Calculated properties

| Crystal | Symmetry | Functional | Incompressibility [GPa] | measured |
|---|---|---|---|---|
| Mg2GeO4 | C2/m, monoclinic | r2SCAN | 151 | Mg2GeO4 (phase not stated): bulk modulus 179 GPa |